crystal  case  theory  remark  IP [eV]
molybdenum selenide MoSe2  2D slab, +3% in-plane biaxial strain  HSE06  -  5.9
Al6TeSe3S2  2D slab  r²SCAN  doubtful  6.1
BN  2D slab  LDA  -  6.1
BiSb3Se6  2D slab  optB88-vdW  -  5.9
HfPtSe2Te2  2D slab, +0.75% in-plane biaxial strain  LDA  doubtful  5.0
molybdenum telluride MoTe2  2D slab  PBE  -  4.9
GeBiSbSe4  2D slab  PBE  -  5.6
manganese bromide MnBr2  2D slab  HSE06  not the ground state  7.3
GeSe  2D slab  LDA  -  4.4
WSSe  2D slab, -1.5% in-plane biaxial strain  PBEsol  doubtful  5.0
tin oxide SnO  2D slab  LDA+U  -  5.6
tungsten sulfide WS2  2D slab, -1% in-plane biaxial strain  revPBE  -  5.6
Bi3InSe3Te3  2D slab  HSE06  -  6.1
copper iodide CuI  2D slab  PBE  -  4.8
lead zinc selenide PbZnSe2  2D slab, +1.5% in-plane biaxial strain  PBE  doubtful  6.1
ordered In0.5Ga0.5Se  2D slab  r2SCAN+D3(BJ)  doubtful  6.3
ScGe2SbS5  2D slab  PBEsol  doubtful  5.3
KBiCl4  sheet  HSEsol  -  8.1
ordered InTe0.5Se0.5  2D slab  PBE+D3(BJ)  doubtful  5.0
HfO2  sheet, +2.4% biaxial strain in its plane  HSEsol  -  8.8
SbNbC2  2D slab, in the unit cell of SbVC2  HSEsol  doubtful  6.6
zirconium molybdenum oxide ZrMo2O8  2D slab, +1% in-plane biaxial strain  PBE  -  8.8
lead cadmium bromide PbCdBr4  2D slab, +0.5% in-plane biaxial strain  PBE  -  6.8
ordered AlSe0.5S0.5  2D slab, +1% in-plane biaxial strain  PBEsol  doubtful  6.0